DFT results

m-HfO₂(1̄11) (clean), reaction HfCl3* → HfCl2* + Cl* (further dissociation; following HfCl4 → HfCl3* + Cl*; the grafted Hf is bonded to two O of the surface), surface supercell of 1.31 nm² / rev-vdW-DF2//r2SCAN+rVV10 (remark: not checked against measurements) / activation barrier (from the start of the path): 0.53 eV / reverse barrier: 0.08 eV / overall barrier (largest rise from any state to a later one): 0.53 eV
(CH₃)₂NNH₂* on N-precovered Rh(111), 6.0 N nm⁻², A = 1.01 nm² / rev-vdW-DF2 (remark: the layer has a lower arrangement that the search missed) / shortest bond from adsorbate N to surface Rh: 2.12 Å / longest C-N bond length within the adsorbate: 1.48 Å / N-N bond length within the adsorbate: 1.47 Å
tetragonal (P42/nmc) HfO2 with Sr on 3.12% of the cation sites and compensating vacancies on 1.56% of the O sites, stress-free, one quasi-random Hf31SrO63 cell / r2SCAN+rVV10 (remark: not checked against measurements; the tetragonal cell is distorted, and is tetragonal only on average; the atoms moved further after the cell was relaxed, which leaves some stress) / shortest edge of the pseudocubic cell: 5.072 Å / middle edge of the pseudocubic cell: 5.084 Å / longest edge of the pseudocubic cell: 5.181 Å
the reaction CH3C* → CH3* + C* on Si-terminated tetragonal MoSi2(112) / harmonic transition-state theory on r2SCAN+rVV10//rev-vdW-DF2 (remark: the same calculation in rev-vdW-DF2 missed its lab check on barriers; the surface itself rearranges) / log10 of the backward rate constant in s⁻¹ (300 °C, per site at unit coverages): -4.8
beta-Si₃N₄ [P6₃/m], C_{N}–Oᵢ, charge +2, spin 1/2, on the N site with 3 Si at a mean 1.73 Å, about C1 symmetry, nucleus: Si with 4 N at 1.70 to 1.92 Å, 2.75 Å from the atom with the most spin / HSE06 (remark: the isotropic part lacks core polarization) / principal ²⁹Si hyperfine value (smallest in size): -55.4 MHz / principal ²⁹Si hyperfine value (middle in size): -55.9 MHz / principal ²⁹Si hyperfine value (largest in size): -66.3 MHz
amorphous phase of InGaZnO₄ (3 K/ps quench), In atom (neighbours O at 2.03, 2.04, 2.13, 2.34 and 2.54 Å; nearest metal Zn at 3.28 Å; 2.59 Å from the defect) at an O vacancy (charge +1; the missing O was bonded to 1 In, 1 Ga and 2 Zn; nearest metals Ga at 1.8 Å, Zn at 2.1 Å, Zn at 2.5 Å, In at 2.6 Å and Ga at 3.5 Å) / r2SCAN (remark: a learned potential made the glass; it may ionize in a larger cell; this form is never the stable one in HSE06) / net s spin on the atom (in its PAW sphere): 0.004 electrons / net p spin on the atom (in its PAW sphere): 0.000 electrons / net d spin on the atom (in its PAW sphere): 0.001 electrons
orthorhombic AuTlSb [Pna2₁], crystal structure from r2SCAN, cell edges c, a, b in order of increasing length / r2SCAN (remark: without dispersion, so weakly bound layers or chains may lie too far apart) / product ρλ of resistivity and mean free path (constant mean free path, along a): 96.6 ×10⁻¹⁶ Ω m² / product ρλ of resistivity and mean free path (constant mean free path, along b): 45.7 ×10⁻¹⁶ Ω m² / product ρλ of resistivity and mean free path (constant mean free path, along c): 79.0 ×10⁻¹⁶ Ω m² / product ρλ of resistivity and mean free path (constant mean free path, from the conductivity's mean over directions): 66.8 ×10⁻¹⁶ Ω m²
cyclo[C(CHCH₃)CHCHCHCH](ads) on CoSi₂(111), Si-terminated / RPBE//rev-vdW-DF2 (remark: the same calculation in rev-vdW-DF2 missed its lab check) / adsorption energy (negative if bound): -0.23 eV / formation energy (against CH4(g) and H2(g)): 8.81 eV